Computed values

[optB88-vdW//rev-vdW-DF2] the reaction CH2CC(O)CCHCHC* → CHCC(O)CCHCHC* + H* on Ir(111) (remark: the same calculation in rev-vdW-DF2 missed its lab check): activation barrier relative to the adsorbed reactant = 0.55 eV
[hybrid DFT (HSE06)] Bi on Cl's site in free-standing monolayer BiOCl (remark: a further charge may be stable): thermodynamically stable charge state with the Fermi level at mid-gap = 2 e, highest thermodynamically stable charge state = 2 e, lowest stable charge state = -2 e
[r2SCAN+rVV10] isolated Mo adatom on single-layer WS2 (remark: functionals disagree on its spin): adatom–S bond length (shortest) at the most stable site = 2.65 angstrom, height above the topmost atom of the clean surface at the most stable adsorption site = 1.93 angstrom, Bader charge in the ground-state adsorption site = 0.49 e, absolute Hirshfeld spin moment of the adatom at its most stable site = 4.81 Bohr magnetons
[DFT (r2SCAN)] glassy InGaZnO4, O atom (bonded to 3 In and 1 Zn; 3.33 Å from the defect) at interstitial H (charge -1; as a hydroxyl; nearest metals Zn at 2.5 Å, Ga at 2.7 Å, Zn at 2.7 Å, In at 2.8 Å and Zn at 2.8 Å) (remark: such values missed their lab check; a learned potential made the glass; metals trap two of the electrons, and in HSE06 such forms are almost never as stable as charge +1; includes a lasting rearrangement of the glass): oxygen-17 quadrupolar coupling C_Q = 2.57 MHz, asymmetry parameter η of the electric field gradient tensor = 0.68
[ωB97M-V//ωB97X-D3(BJ)] dissociation of gas-phase POCl2⁺ into POCl⁺ and Cl (remark: not checked against measurements): fragmentation energy at 0 K = 3.77 eV
[DFT-PBEsol] cubic CoSi (P2_13, #198), Re_Co center (remark: not checked against measurements; it's magnetic in only some functionals): E_f − E_f,min for Re sites, Co-rich limit bounded by zero native defect formation energy = 0.81 eV, E_f − E_f,min for Re sites, Si-rich limit bounded by zero native defect formation energy = 0.00 eV, ΔEf relative to the most stable Re site (midpoint chemical potentials) = 0.00 eV
[ωB97M(2)//PBE0-D3(BJ)] gas-phase reaction ScCl3(SMe2) → ScCl3 + Me2S (remark: not checked against measurements): bond-breaking enthalpy at 298 K = 133.2 kJ mol⁻¹
[r2SCAN with semicore states] amorphous InGaZnO_x (In/Ga/Zn molar ratio 5/1/3), O atom (bonded to 2 In and 2 Zn at 1.95 to 2.19 Å) (the lower in coupling of 2 such), defect-free quenched configuration #2 (remark: such values missed their lab check; a learned potential made the glass): oxygen-17 quadrupolar coupling C_Q = -1.63 MHz